Rb2Ni3O4 (R-3m)
functional: r2SCAN
heat of formation: -1.25 eV/atom

TlCo2SbO6 (P312)
functional: r2SCAN
theoretical band gap Eg: 1.89 eV

Mg8O7(OH)2 (C2/m)
functional: r²SCAN+rVV10
heat of formation: -2.69 eV/atom

DyPt6Ge (Fm-3m)
functional: a learned potential, on a structure that the potential relaxed and DFT didn't
volume of the MLFF-optimized structure without DFT optimization: 15.86 A^3/atom
ΔEf with both energy and relaxation from an ML potential instead of DFT: -0.562 eV/atom
MLIP energy above competing phases (MLIP-relaxed structure, no DFT relaxation): 116 meV/atom